Simulation summary

We ran DFT (LDA) on a perovskite CaTiO3 supercell of 8 formula units with 1 Ca replaced by Bi and another 1 by Li (lowest arrangement found, stress-free, space group Pm, pseudocubic axes a ≤ b ≤ c) (remark: the same calculation in PBEsol on the r2SCAN+rVV10 structure missed its lab check) and found that its ε∞ along a is 6.46, its b-axis optical permittivity is 6.44 and its clamped-ion dielectric constant in the c direction is 6.23. When the reaction Co(iPr-amd)2* → Co(CH3CH(CH3)NC(CH2)NCH(CH3)CH3)(iPr-amd)* + H* on Si-terminated CoSi2(111) precovered with 16.1 Si per nm² (1.49 nm² cell, iPr-amd: N,N'-diisopropylacetamidinate) is calculated with r2SCAN+rVV10//rev-vdW-DF2 (remark: the same calculation in rev-vdW-DF2 missed its lab check on clean surfaces' barriers; the clean surface was searched harder than the layer; may be bound too weakly, as this method favours another spin; it binds differently on the clean surface), the change in transition-state energy from the clean surface, with both energies relative to the gas is 1.75 eV. When NaCl-type AlN with 8.33% Li and 16.7% Si substitution on the cation sublattice (stress-free, one quasi-random Al36Si8Li4N48 cell) is calculated with DFT-r2SCAN (remark: not checked against measurements), the cell length a is 4.019 Å. We ran rev-vdW-DF2 on the reaction Ru(tmm)(CO)3* → Ru(CH2C(CH)CH2)(CO)3* + H* on Al-terminated RuAl(100) precovered with 5.0 C2H5 per nm² (1.61 nm² cell, tmm: trimethylenemethane) and found that its carbon-hydrogen distance in the activated complex (bond being broken) is 1.47 Å, its magnitude of the imaginary frequency at the transition state in the rigid-slab approximation is 1261 cm^-1, its net adsorbate charge at the transition state from Bader analysis is -2.10 e and its ZPE correction to the forward barrier is -0.23 eV. We ran DFT-HSE06 on an O monovacancy paired with a Zn-for-Al substitution in α-Al2O3 (charge 0, spin 1/2, about C1 symmetry, nucleus: O with 4 Al at 1.88 to 1.96 Å, 3.04 Å from the atom with the most spin) and found that its atomic p spin population ρp (PAW sphere) is 0.022 electrons. When a bilayer of HfSSe (S-Hf-Se from the bottom) in AbC BcA stacking (sites lettered from the bottom, anions in capitals) is calculated with rev-vdW-DF2 (remark: not checked against measurements), the valence band edge referenced to the upper vacuum level is -5.903 eV and the E_CBM − E_vac (top side) is -5.337 eV. We ran DFT-r2SCAN on an O vacancy with added SH near the a-Al2O3/a-InGaZnO4 interface (0.2 Å into the amorphous InGaZnO4 from interface 1) (remark: one site in one model; shallow levels aren't counted; the passivant doesn't stay bonded at the defect; a more oxidized form may be more stable) and found that its stable charge state q at EF = EV (amorphous InGaZnO4) is 5 e. When one Se atom on free-standing monolayer 1H-WSe2 with two Se vacancies, one in each face and as close as they can be (where it lands) is calculated with r2SCAN+rVV10, the wavenumber of the guest's highest vibration in the harmonic approximation (sheet immobilised) is 235 cm^-1, the harmonic wavenumber ν̃ of the 2nd highest guest mode (rigid membrane) is 202 cm^-1 and the 3rd highest guest harmonic frequency in the rigid-membrane approximation is 198 cm^-1. When the reaction ZrBr3* + F* + HBr(g) → ZrBr4* + HF(g) at a top Zr atom (originally bonded to 6 F; already out on the surface, 6.4 Å from its lattice site) on fluorinated monoclinic ZrO2(-111), with 18.0 F per nm² (in a rebuilt form of the surface, 1.33 nm² cell) is calculated with HSE06-D3(BJ)//r2SCAN+rVV10 (remark: not checked against measurements; a state may be metastable; the surface has many rebuilt forms, and lower ones may exist; the surface is metastable, as it has a lower form), the reaction energy of ligand uptake is 0.30 eV. When the reaction Mn(NMe2)* + Cl* + HNMe2(g) → Mn(NMe2)2* + HCl(g) at a top Mn atom (originally bonded to 5 Cl) on MnCl2(10-14) (1.58 nm² cell) is calculated with r2SCAN+rVV10 (remark: not checked against measurements), the reaction energy of ligand uptake is 1.19 eV. We ran r2SCAN ΔSCF on a Ga atom (neighbours O at 1.85, 1.86 and 1.87 Å; H at 1.62 Å; nearest metal Ga at 3.05 Å; 1.62 Å from the defect) at an O vacancy holding one H (charge +1; as H on metal; the missing O was bonded to 2 In and 2 Ga; nearest metals Ga at 1.9 Å, Ga at 2.2 Å, In at 2.4 Å, In at 2.4 Å and Zn at 3.5 Å) in In-Ga-Zn oxide (amorphous, 2:3:1 metal atomic ratio) (remark: not checked against measurements; a learned potential made the glass; without the cell's charged background, about 0.2 eV higher per unit of positive charge) and found that its Ga 2p binding energy relative to the average for gallium in the defect-free film is 0.67 eV. We ran RPBE//rev-vdW-DF2 on the reaction SiH3Cl* → SiH2Cl* + H* on Ni-terminated δ-Ni2Si(100) (axes b < a < c) precovered with 13.4 Si per nm² (1.05 nm² cell) (remark: not checked against measurements; the surface itself rearranges) and found that its energy change of the surface reaction, each species adsorbed on its own is -1.31 eV.